Simulation summary

Compound	Space group	Theory	Remark	Result
MgTiRhAl	F-43m	HSE06 with spin–orbit coupling	-	undoped conductivity over relaxation time (600 K) 0.00060 ×10¹⁸ per Ω m s; undoped conductivity over relaxation time (900 K) 0.039 ×10¹⁸ per Ω m s
GaAl2As3	Cc	r2SCAN	signs depend on the cell's orientation	piezoelectric strain coefficient (d11) -0.8 pC/N; piezoelectric strain coefficient (d12) 0.8 pC/N; piezoelectric strain coefficient (d13) 0.0 pC/N; piezoelectric strain coefficient (d15) -1.2 pC/N; piezoelectric strain coefficient (d24) -1.1 pC/N; piezoelectric strain coefficient (d26) 1.7 pC/N